Simulation summary

The reaction HfCpCl3 → C5H4Cl3Hf* + H* (by C-H scission, with the H going to the surface's N; HfCpCl3 = trichloro(cyclopentadienyl)hafnium) on bare TiN(100) (1.16 nm² cell) was studied in optB88-vdW//r2SCAN+rVV10 (remark: r2SCAN+rVV10 missed its lab check on barriers), where its energy barrier with respect to the adsorbed state equals 1.08 eV and its energy of the transition state with respect to the separated reactants equals -1.35 eV.
The reaction SiH2Cl* → SiHCl* + H* (decomposition of an adsorbed fragment; the group's H moves to a surface Ge atom that is bonded to its site, and its Si atom bonds to a surface Ge atom that is bonded to its site) at neighbouring atoms of two dimers in one row (Ge-SiH2Cl and Ge-Cl) on clean Ge(001)-(2×1) apart from the reaction site (surface cell area 2.56 nm²) was studied in HSE06-D3(BJ)//r2SCAN+rVV10 (remark: r2SCAN+rVV10 missed its lab check on barriers; a state with two lone dangling bonds may have a lower, spin-polarized form), where its activation energy from the start of the reaction path equals 0.77 eV and its energy barrier of the reverse step equals 0.49 eV.
Within ωB97M-V//r2SCAN+rVV10, the reaction N-H* + SnCl4 → N-SnCl3* + HCl on amorphous Si2N2O (1.7 NH2/nm², 3.4 OH/nm², 3.4 NH/nm²) (1.18 nm² surface unit cell) (remark: r2SCAN+rVV10 missed its lab check on barriers; a higher saddle may lie on the way; its edge-sharing tetrahedra may be unusually reactive; one patch of a glass that a learned potential made; the slab has a lower form) is found to have an energy barrier with respect to the adsorbed state of 0.97 eV and an energy of the transition state with respect to the separated reactants of -0.34 eV.
The reaction [C11H19O2]* + Ru(EtCp)2 → EtCp* + [C11H19O2]Ru(EtCp) (Ru(EtCp)2 = bis(ethylcyclopentadienyl)ruthenium) at a full inhibitor layer of 2,2,6,6-tetramethyl-3,5-heptanedione (enol) (bound by Hthd + NH2* → C11H19O2* + NH3; 1.7 per nm²), less one molecule per cell, on amorphous Si3N4 with 4.3 NH2 and 4.3 NH per nm² (1.16 nm² cell) was studied in ωB97M-V//r2SCAN+rVV10 (remark: not checked against measurements; crowded by its periodic images; from a constrained structure, not a true saddle; its edge-sharing tetrahedra may be unusually reactive; one patch of a glass that a learned potential made; the reference layer relaxed to a lower form; the slab has a lower form), where its energy barrier with respect to the adsorbed state equals 7.77 eV.